transition-state theory on r2SCAN+rVV10 predicts that one H2O molecule on free-standing monolayer h-BN with a four-atom hole (one N and its three neighbours) whose 6 rim atoms are replaced by O (remark: not checked against measurements; rough, by a factor of ten or more; no tunnelling) has a log10 of the crossing frequency in s⁻¹ through a single pore from the gas at 1 bar, 25 °C of -2.8, a base-10 logarithm of the per-pore translocation prefactor in s⁻¹ from the gas phase at 1 bar and 25 °C of 2.8, a log10 of the crossing frequency in s⁻¹ through a single pore from the gas at 1 bar, 400 °C of 1.4 and a base-10 logarithm of the per-pore translocation prefactor in s⁻¹ from the gas phase at 1 bar and 400 °C of 3.8. transition-state theory on HSE06-D3(BJ) on r2SCAN+rVV10 geometries gives one Xe atom on free-standing monolayer h-BN with a six-atom hole (one ring) whose 6 rim atoms each carry one H (remark: not checked against measurements; rough, by a factor of ten or more; no tunnelling) a log10 of the crossing frequency in s⁻¹ through a single pore from the gas at 1 bar, 25 °C of -44.1 and a log10 of the crossing frequency in s⁻¹ through a single pore from the gas at 1 bar, 400 °C of -16.3. transition-state theory on RPBE-D3(0) on r2SCAN+rVV10 geometries gives unsupported single-layer h-BN containing one B monovacancy (V_B) with a single Ne atom on it (remark: not checked against measurements; rough, by a factor of ten or more; no tunnelling) a log10 of the crossing frequency in s⁻¹ through a single pore from the gas at 1 bar, 25 °C of -47.2 and a log10 of the crossing frequency in s⁻¹ through a single pore from the gas at 1 bar, 400 °C of -17.5. transition-state theory on RPBE-D3(0) on r2SCAN+rVV10 geometries gives one He atom on free-standing monolayer 1H-MoS2 with one Mo vacancy (remark: not checked against measurements; rough, by a factor of ten or more; no tunnelling) a log10 of the crossing frequency in s⁻¹ through a single pore from the gas at 1 bar, 25 °C of -19.6 and a log10 of the crossing frequency in s⁻¹ through a single pore from the gas at 1 bar, 400 °C of -4.9.